First-principles data

ωB97X-D3(BJ) predicts that the gas-phase oxidative addition RhCp + HI → RhHCpI has a distance in the product between the formerly bonded I and H atoms of 2.84 Å, an I-H Mayer BO (cleaved bond, product) of 0.04, an interatomic distance R(Rh-I) of the newly created bond in the product of 2.53 Å, a Mayer bond order between the newly bonded Rh and I atoms in the product of 0.99, an interatomic distance R(Rh-H) of the newly created bond in the product of 1.55 Å and a Mayer bond order between the newly bonded Rh and H atoms in the product of 0.89.
ωB97X-V predicts that the pre-reaction complex of the gas-phase oxidative addition Ni(CO)3 + HI → NiHI(CO)3 (singlet) has an I–H distance (bond broken in the reaction) of 1.61 Å, an I-H Mayer bond order (bond broken by the reaction) of 0.97, a r(Ni–I) for the bond made in the reaction of 2.69 Å, a MBO of the Ni–I bond that forms in the reaction of 0.36, a r(Ni–H) for the bond made in the reaction of 3.41 Å and a MBO of the Ni–H bond that forms in the reaction of 0.00.
ωB97X-D3(BJ) predicts that the transition state of the gas-phase oxidative addition CoCp(CO) + HI → CoHCpI(CO) (triplet path) has an I-H distance (breaking bond) of 2.12 Å, a Mayer bond order for the I-H bond being cleaved of 0.23, a bond-forming Co···I distance of 2.54 Å, a forming-bond Co-I Mayer BO of 0.88, a bond-forming Co···H distance of 1.50 Å and a forming-bond Co-H Mayer BO of 0.62.
ωB97X-D3(BJ) gives the gas-phase oxidative addition Ru(chd)(CO)2 + HI → RuH(chd)I(CO)2 (chd: 1,3-cyclohexadiene) (remark: a species has a lower, rearranged form; the path may end in a higher isomer of the product) a distance in the product between the formerly bonded I and H atoms of 4.20 Å, an I-H Mayer BO (cleaved bond, product) of 0.02, an interatomic distance R(Ru-I) of the newly created bond in the product of 2.73 Å, a Mayer bond order between the newly bonded Ru and I atoms in the product of 0.82, an interatomic distance R(Ru-H) of the newly created bond in the product of 1.58 Å and a Mayer bond order between the newly bonded Ru and H atoms in the product of 0.78.